DFT results

clean (110) facet of W, MoO2Br2 adsorbed on a full inhibitor layer of aniline (bound by aniline → C6H6N* + ½ H2; 2.7 per nm²), less one molecule per cell,, A = 1.48 nm² per cell | r2SCAN+rVV10 | shortest distance from the molecule's Mo to the surface's W 2.54 Å | shortest distance from the molecule's O to the surface's W 2.04 Å | height of the precursor's Mo above the undisturbed layer's top heavy atom -0.3 Å | net Bader charge of the adsorbed molecule -2.12 e